Simulation summary

[OFR2] CSnPb2 in Pmn21 (remark: doubtful: it includes the strain energy of another functional's geometry): energy of formation = 0.73 eV per atom
[DFT (PBEsol)] YAlSi in P-62m: energy of formation = -0.63 eV per atom
[rVV10] TiSn3S5Se3 in Pm: energy of formation = -0.61 eV per atom
[DFT (LDA)] K2HOBr in P21/m (remark: doubtful: it includes the strain energy of another functional's geometry): energy of formation = -1.75 eV per atom
[LAK] tin lead cadmium sulfide (Sn2PbCdS4) in P4/mmm (remark: doubtful: it includes the strain energy of another functional's geometry): energy of formation = -0.53 eV per atom
[DFT (r2SCAN)] nickel indium telluride (Ni2InTe) in Pbcm: energy of formation = -0.18 eV per atom
[MS-PBEl] Sr4BiSbO in Cmcm (remark: doubtful: it includes the strain energy of another functional's geometry): energy of formation = -1.53 eV per atom
[r2SCAN+SOC] Ti6CuTeSe in P-6: energy of formation = -0.52 eV per atom
[rVV10] calcium tin oxide (CaSn2O3) in Pnma: energy of formation = -2.01 eV per atom
[DFT (PBEsol)] titanium gallium nitride (Ti2GaN) in R3m: energy of formation = -1.32 eV per atom
[PET-OMAD-S (machine-learned potential)] SrLa2CuAg5 intermetallic in Amm2 (remark: doubtful: it relaxed to a cell whose proportions differ from the given one's by over 8%): energy of formation = -0.22 eV per atom
[DFT (r2SCAN)] Mg2ZnCd2HgTe6 in Cm: energy of formation = -0.65 eV per atom
[hybrid DFT (HSE06)] La2PtSn2 intermetallic in C2/m (remark: doubtful: it includes the strain energy of another functional's geometry): energy of formation = -1.10 eV per atom
[r2SCAN+D3(BJ)] Ga6Te2Se3S in Cm, nanosheet, 1 ML: energy of formation = -0.52 eV per atom
[AM05] Mo4W2Si3 in C2: energy of formation = 0.38 eV per atom
[DFT (PBEsol)] tungsten nickel germanide (WNiGe) in Pnma: energy of formation = -0.10 eV per atom